Computed values

Crystal; System; Method; Remark; Coverage-induced shift of the transition-state energy from its clean-surface value, both relative to the gas phase [eV]
reaction Rh(cod)(Cp)* + O* → Rh(cyclo[CCHCHCHCH])(cod)* + OH* on Rh(111) precovered with 5.1 O per nm²; 1.57 nm² cell, cod: 1,5-cyclooctadiene; rev-vdW-DF2; "this method missed its lab check on clean surfaces' barriers; the barrier may be too high, as the path starts above the reactants' lowest state; a lower path, on which other bonds change too, may exist; the clean surface's cell may differ in width"; 0.73
reaction RuCp2* → Ru(cyclo[CCHCHCHCH])(Cp)* + H* on Ru(0001) precovered with 7.5 NH per nm²; 1.59 nm² cell; optB88-vdW//rev-vdW-DF2; "the same calculation in rev-vdW-DF2 missed its lab check on clean surfaces' barriers; it binds differently on the clean surface"; 0.46
elementary step H2* → 2H* on Mo(110) in the presence of 2.9 (CH3)3CN* per nm²; 1.75 nm² cell; optB88-vdW//rev-vdW-DF2; "the same calculation in rev-vdW-DF2 missed its lab check on clean surfaces' barriers; the clean surface's cell may differ in width"; 0.01
reaction Ir(MeCp)(chd)* → Ir(cyclo[C(CH2)CHCHCHCH])(chd)* + H* on Ir(111) precovered with 5.0 O per nm²; 1.61 nm² cell, chd: 1,3-cyclohexadiene; RPBE//rev-vdW-DF2; -; 0.12